Calculated properties

r²SCAN+SOC predicts that Cs3VO2(SO4)2 [P2/c] has a magnitude of the valence-band spin splitting of 0.00 meV, a coefficient α of the SOC-induced valence-band spin splitting of 0.00 eV Å, a spin-orbit-induced spin splitting in the conduction band of 0.00 meV and a spin-splitting coefficient α for conduction electrons of 0.00 eV Å.
r²SCAN+SOC gives Na3POSe3 [Cmc21] a magnitude of the valence-band spin splitting of 0.00 meV, a coefficient α of the SOC-induced valence-band spin splitting of 0.08 eV Å, a spin-orbit-induced spin splitting in the conduction band of 0.00 meV and a spin-splitting coefficient α for conduction electrons of 0.07 eV Å.
r²SCAN+SOC gives pyrite-type SiN2 a magnitude of the valence-band spin splitting of 0.00 meV, a coefficient α of the SOC-induced valence-band spin splitting of 0.00 eV Å, a spin-orbit-induced spin splitting in the conduction band of 0.00 meV and a spin-splitting coefficient α for conduction electrons of 0.00 eV Å.
r²SCAN+SOC gives RbPbCl3 [R-3] a magnitude of the valence-band spin splitting of 0.00 meV, a coefficient α of the SOC-induced valence-band spin splitting of 0.00 eV Å, a spin-orbit-induced spin splitting in the conduction band of 0.00 meV and a spin-splitting coefficient α for conduction electrons of 0.00 eV Å.
r²SCAN+SOC predicts that C12H13NO5 [P-1] has a magnitude of the valence-band spin splitting of 0.00 meV, a coefficient α of the SOC-induced valence-band spin splitting of 0.00 eV Å, a spin-orbit-induced spin splitting in the conduction band of 0.00 meV and a spin-splitting coefficient α for conduction electrons of 0.00 eV Å.
r²SCAN+SOC gives Rb4PdO2 [R-3m] a magnitude of the valence-band spin splitting of 0.00 meV, a coefficient α of the SOC-induced valence-band spin splitting of 0.00 eV Å, a spin-orbit-induced spin splitting in the conduction band of 0.00 meV and a spin-splitting coefficient α for conduction electrons of 0.00 eV Å.
r²SCAN+SOC predicts that Pb7V4O8F18 [P21/c] has a magnitude of the valence-band spin splitting of 0.00 meV, a coefficient α of the SOC-induced valence-band spin splitting of 0.00 eV Å, a spin-orbit-induced spin splitting in the conduction band of 0.00 meV and a spin-splitting coefficient α for conduction electrons of 0.00 eV Å.
r²SCAN+SOC predicts that RhTe6Br3 [R-3c] has a magnitude of the valence-band spin splitting of 0.00 meV, a coefficient α of the SOC-induced valence-band spin splitting of 0.00 eV Å, a spin-orbit-induced spin splitting in the conduction band of 0.00 meV and a spin-splitting coefficient α for conduction electrons of 0.00 eV Å.
r²SCAN+SOC predicts that Ba2GaAsO [P21/m] has a magnitude of the valence-band spin splitting of 0.00 meV, a coefficient α of the SOC-induced valence-band spin splitting of 0.00 eV Å, a spin-orbit-induced spin splitting in the conduction band of 0.00 meV and a spin-splitting coefficient α for conduction electrons of 0.00 eV Å.
r²SCAN+SOC gives ordered Ba0.5Ca0.5Te [P63/mmc] a magnitude of the valence-band spin splitting of 0.00 meV, a coefficient α of the SOC-induced valence-band spin splitting of 0.00 eV Å, a spin-orbit-induced spin splitting in the conduction band of 0.00 meV and a spin-splitting coefficient α for conduction electrons of 0.00 eV Å.
r²SCAN+SOC predicts that Tl2Ba3UO9 [P-3m1] has a magnitude of the valence-band spin splitting of 0.00 meV, a coefficient α of the SOC-induced valence-band spin splitting of 0.00 eV Å, a spin-orbit-induced spin splitting in the conduction band of 0.00 meV and a spin-splitting coefficient α for conduction electrons of 0.00 eV Å.
r²SCAN+SOC gives C9H14ClN3O3 [P21] a magnitude of the valence-band spin splitting of 3 meV and a spin-orbit-induced spin splitting in the conduction band of 0.00 meV.
r²SCAN+SOC predicts that Cs2CeI6 [Fm-3m] has a magnitude of the valence-band spin splitting of 0.00 meV, a coefficient α of the SOC-induced valence-band spin splitting of 0.00 eV Å, a spin-orbit-induced spin splitting in the conduction band of 0.00 meV and a spin-splitting coefficient α for conduction electrons of 0.00 eV Å.
r²SCAN+SOC predicts that SrAgBiF6 [P42nm] has a magnitude of the valence-band spin splitting of 19 meV, a spin-orbit-induced spin splitting in the conduction band of 41 meV and a spin-splitting coefficient α for conduction electrons of 0.39 eV Å.
r²SCAN+SOC gives K2Mg(NH2)4 [P21/c] a magnitude of the valence-band spin splitting of 0.00 meV, a coefficient α of the SOC-induced valence-band spin splitting of 0.00 eV Å, a spin-orbit-induced spin splitting in the conduction band of 0.00 meV and a spin-splitting coefficient α for conduction electrons of 0.00 eV Å.
r²SCAN+SOC predicts that Cd4ZnF10 [R-3m] has a magnitude of the valence-band spin splitting of 0.00 meV, a coefficient α of the SOC-induced valence-band spin splitting of 0.00 eV Å, a spin-orbit-induced spin splitting in the conduction band of 0.00 meV and a spin-splitting coefficient α for conduction electrons of 0.00 eV Å.
r²SCAN+SOC gives K2AgP [Cmcm] a magnitude of the valence-band spin splitting of 0.00 meV, a coefficient α of the SOC-induced valence-band spin splitting of 0.00 eV Å, a spin-orbit-induced spin splitting in the conduction band of 0.00 meV and a spin-splitting coefficient α for conduction electrons of 0.00 eV Å.
r²SCAN+SOC predicts that SrSnF6 [R-3] has a magnitude of the valence-band spin splitting of 0.00 meV, a coefficient α of the SOC-induced valence-band spin splitting of 0.00 eV Å, a spin-orbit-induced spin splitting in the conduction band of 0.00 meV and a spin-splitting coefficient α for conduction electrons of 0.00 eV Å.
r²SCAN+SOC gives Ca2Sn2S5 [Cmc21] a magnitude of the valence-band spin splitting of 4 meV, a spin-orbit-induced spin splitting in the conduction band of 7 meV and a spin-splitting coefficient α for conduction electrons of 0.07 eV Å.
r²SCAN+SOC gives NaLa(NH2)4 [Cc] a magnitude of the valence-band spin splitting of 13 meV and a spin-orbit-induced spin splitting in the conduction band of 0.00 meV.
r²SCAN+SOC predicts that Mg2Al2Te5 [P-3m1] has a magnitude of the valence-band spin splitting of 0.00 meV, a coefficient α of the SOC-induced valence-band spin splitting of 0.00 eV Å, a spin-orbit-induced spin splitting in the conduction band of 0.00 meV and a spin-splitting coefficient α for conduction electrons of 0.00 eV Å.
r²SCAN+SOC predicts that PbBe2(BO3)2 [P-1] has a magnitude of the valence-band spin splitting of 0.00 meV, a coefficient α of the SOC-induced valence-band spin splitting of 0.00 eV Å, a spin-orbit-induced spin splitting in the conduction band of 0.00 meV and a spin-splitting coefficient α for conduction electrons of 0.00 eV Å.
r²SCAN+SOC gives CuP4S3Br [P-1] a magnitude of the valence-band spin splitting of 0.00 meV, a coefficient α of the SOC-induced valence-band spin splitting of 0.00 eV Å, a spin-orbit-induced spin splitting in the conduction band of 0.00 meV and a spin-splitting coefficient α for conduction electrons of 0.00 eV Å.
r²SCAN+SOC gives LaAgPoS [R-3m] a magnitude of the valence-band spin splitting of 0.00 meV, a coefficient α of the SOC-induced valence-band spin splitting of 0.00 eV Å, a spin-orbit-induced spin splitting in the conduction band of 0.00 meV and a spin-splitting coefficient α for conduction electrons of 0.00 eV Å.